At the r2SCAN + spin-orbit coupling level, electron carriers in CdCu2S2Se2Si (Fmm2) shows a maximum PF/τ at 600 K with a Seebeck coefficient of at least 100 μV/K in magnitude of 4.5 ×10¹⁰ W/(m K² s) and a maximum PF/τ at 900 K with a Seebeck coefficient of at least 100 μV/K in magnitude of 10 ×10¹⁰ W/(m K² s).
At the r2SCAN + spin-orbit coupling level, hole transport in SnSrTe2 (P4/mmm) (remark: The undoped crystal's own electrons and holes change the coefficient by 10 μV/K or more up to 10¹⁸ per cm³ at 600 K and up to 10¹⁹ at 900 K, and the second set's often at heavier doping and lower temperature too. Those values hang on the gap, and on giving electrons and holes the same relaxation time. r2SCAN usually makes a gap too narrow. HSE06 gives these bands a gap of 0.50 eV) shows a S at carrier concentration 1e+18 cm⁻³ and T = 900 K of 133 μV K⁻¹, a S at carrier concentration 1e+19 cm⁻³ and T = 900 K of 305 μV K⁻¹, a S at carrier concentration 1e+20 cm⁻³ and T = 900 K of 203 μV K⁻¹ and a S at carrier concentration 1e+21 cm⁻³ and T = 900 K of 98 μV K⁻¹.